Simulation summary

compound  symmetry  system  functional  result  observed
wurtzite BeTe  P63mc  -  PBEsol  softest optical mode frequency at q = 0 (negative if unstable) 65.58 1/cm; average ε_∞ 7.494  BeTe (zinc blende, F-43m): electronic permittivity 7 (298 K, infrared reflection)
Ge₇Si  No. 156  (0001) in-plane biaxial strain of +2%  PET-MAD-S 1.6 (machine-learned potential)  softest optical mode frequency at q = 0 (negative if unstable) 50.37 1/cm  -
SrCa6Pb  P4/mmm  -  SevenNet-0 (machine-learned potential)  softest optical mode frequency at q = 0 (negative if unstable) 22.73 1/cm  -
Ge₃Si  No. 164  (112̄0) in-plane biaxial strain of +1%  LDA  softest optical mode frequency at q = 0 (negative if unstable) 50.79 1/cm  -